Computed values

compound & case & method & remark & result \\
\hline
bulk SiGe (F-43m) in which 1.56% of the germanium sites are occupied by antimony (impurity density 3.7×10²⁰ cm⁻³) & ordered alloy, periodically repeated neutral dopants, lattice constants fixed at the undoped r2SCAN values, no SOC & HSE06 on r2SCAN geometries & not checked against measurements & E$_{F}$ relative to the CB edge (undoped host, equal number of excess electrons, jellium countercharge) 0.156 eV \\
InGaZnO$_{4}$ (R3m) doped with titanium to 4.9×10²⁰ atoms/cm³ (4% of the gallium sites) & Ga/Zn layer-ordered crystal, periodic neutral dopants, pristine r2SCAN cell, no SOC & TASK on r2SCAN geometries & not checked against measurements & Fermi level position above the CBM 0.703 eV \\
1.56 at.% Sb-substituted Ge (Fd-3m, impurity density 6.8×10²⁰ cm⁻³) & periodic neutral impurities, r2SCAN lattice of the undoped host, spin-orbit coupling neglected, conduction band minimum taken at the L point & HSE06 on r2SCAN geometries & not checked against measurements; the sampled k-points may miss some valleys & E$_{F}$ relative to the CB edge (undoped host, equal number of excess electrons, jellium countercharge) 0.406 eV \\
bulk InP (F-43m) in which 1.56% of the phosphorus sites are occupied by tellurium (impurity density 3.1×10²⁰ cm⁻³) & neutral dopant repeated periodically, cell clamped at the dopant-free r2SCAN+rVV10 lattice, SO coupling ignored & TASK on r2SCAN geometries & not checked against measurements; the sampled k-points may miss some valleys & Fermi level position above the CBM 0.637 eV \\
F-substituted beta-Ga$_{2}$O$_{3}$ (C2/m, O-site fraction 1.67%, dopant concentration 9.5×10²⁰ cm⁻³) & periodic supercell, dopant charge state q = 0, site next to 3 Ga (1 on tetrahedral sites), undoped r2SCAN cell parameters, site point group m, SOC not included & TASK on r2SCAN geometries & not checked against measurements; another form is close in energy, and other methods may prefer it & Fermi level position above the CBM 0.965 eV \\
P6_3mc GaN with a substitutional Te_N concentration of 6.1×10²⁰ cm⁻³ (1.39% of N sites) & without spin-orbit coupling, periodic arrangement of neutral dopant atoms, undoped bulk r2SCAN cell dimensions & TASK on r2SCAN geometries & not checked against measurements & penetration of the Fermi level into the rigid conduction band of the undoped host filled with as many electrons 0.943 eV; DOS at the Fermi level in the rigid-band approximation (undoped host, same electron density) 1.3e+21 per eV per cm³ \\
InP (F-43m) with 6.25% of the P atoms replaced by S (1.2×10²¹ cm⁻³) & neutral dopant repeated periodically, cell clamped at the dopant-free r2SCAN+rVV10 lattice, SO coupling ignored & HSE06 on r2SCAN geometries & not checked against measurements; the sampled k-points may miss some valleys & E$_{F}$ relative to the CB edge (undoped host, equal number of excess electrons, jellium countercharge) 1.104 eV \\
InGaZnO$_{4}$ (R3m) doped with zirconium to 7.7×10²⁰ atoms/cm³ (6.25% of the gallium sites) & Ga/Zn layer-ordered crystal, periodic neutral dopants, pristine r2SCAN cell, no SOC & TASK on r2SCAN geometries & not checked against measurements & penetration of the Fermi level into the rigid conduction band of the undoped host filled with as many electrons 0.918 eV; DOS at the Fermi level in the rigid-band approximation (undoped host, same electron density) 1.5e+21 per eV per cm³ \\
P6_3mc ZnO with a substitutional Al_Zn concentration of 5.9×10²⁰ cm⁻³ (1.39% of Zn sites) & without spin-orbit coupling, periodic arrangement of neutral dopant atoms, undoped bulk r2SCAN cell dimensions & r²SCAN & not checked against measurements & Fermi level position above the CBM 0.864 eV \\
substitutional Si_(1−x)Te_x (Fd-3m, x = 3.12%, [Te] = 1.5×10²¹ cm⁻³) & without spin-orbit coupling, periodic arrangement of neutral dopant atoms, undoped bulk r2SCAN cell dimensions & TASK on r2SCAN geometries & not checked against measurements & E$_{F}$ relative to the CB edge (undoped host, equal number of excess electrons, jellium countercharge) 0.546 eV \\
4H-SiC (P63mc) with As on 6.25% of the Si sites (3.0×10²¹ cm⁻³) & periodic array of neutral dopants, site beside 4 C (quasi-cubic), at the undoped r2SCAN lattice, site symmetry 3m, no spin-orbit coupling & r²SCAN & not checked against measurements; another form is close in energy, and other methods may prefer it; the Fermi level is uncertain & Fermi level position above the CBM 0.404 eV \\
P-doped 3C-SiC (F-43m) with 3.7% of the Si sites substituted (1.8×10²¹ cm⁻³) & without spin-orbit coupling, periodic arrangement of neutral dopant atoms, undoped bulk r2SCAN cell dimensions & r²SCAN & not checked against measurements & E$_{F}$ relative to the CB edge (undoped host, equal number of excess electrons, jellium countercharge) 0.712 eV \\
Y-doped InGaZnO$_{4}$ (R3m, 25% of Zn sites substituted, 3.1×10²¹ cm⁻³) & Ga/Zn layer-ordered crystal, periodic neutral dopants, pristine r2SCAN cell, no SOC & HSE06 on r2SCAN geometries & not checked against measurements & Fermi level position above the CBM 2.054 eV \\
GaN (P63mc) with O on 2.78% of the N sites (1.2×10²¹ cm⁻³) & periodic array of neutral dopants, at the undoped r2SCAN lattice, no spin-orbit coupling & r²SCAN & not checked against measurements & Fermi level position above the CBM 1.297 eV \\
Hf-doped InGaZnO$_{4}$ (R3m, 11.1% of In sites substituted, 1.4×10²¹ cm⁻³) & crystalline, Ga and Zn in distinct layers, ordered neutral dopants, lattice constants fixed at pristine r2SCAN values, dopant site symmetry m, SOC neglected & TASK on r2SCAN geometries & not checked against measurements; another form is close in energy, and other methods may prefer it & penetration of the Fermi level into the rigid conduction band of the undoped host filled with as many electrons 1.249 eV; DOS at the Fermi level in the rigid-band approximation (undoped host, same electron density) 2.1e+21 per eV per cm³ \\
Si3Ge (P-4m2) with Te on 12.5% of the Ge sites (1.5×10²¹ cm⁻³) & ordered alloy, periodic array of neutral dopants, at the undoped r2SCAN lattice, no spin-orbit coupling & HSE06 on r2SCAN geometries & not checked against measurements; the Fermi level is uncertain; the sampled k-points may miss some valleys & Fermi level position above the CBM 0.946 eV \\